[r2SCAN with HSE06 band edges] pyrite-type PtN₂, H interstitial: zero phonon line (hole capture at charge 0) = 1.29 eV, relaxation energy (hole capture at charge 0) = 0.31 eV, emission peak if radiative (hole capture at charge 0) = 0.97 eV, emission width at 300 K (hole capture at charge 0) = 0.38 eV
[r2SCAN with HSE06 band edges] chalcopyrite GaAgS₂, interstitial Ag, in the growth that favours it most: formation energy with Fermi level in mid gap = 1.32 eV